DFT results

Task: estimate the DFT-PBEsol result for the band of the Si-O stretch of OH bonded to Si (the higher in wavenumber of 2 such; one mode per cell) at the reacting site after the step O-H* + HfCp(NMe2)3 → O-Hf(C5H5)(NMe2)2* + HNMe2 on α-cristobalite SiO2(101) with 4.9 single silanols per nm² (1.6 nm² cell) (remark: not checked against measurements; the product may have lower forms).
Answer: per-cell infrared absorption intensity for light polarized normal to the surface 24 km/mol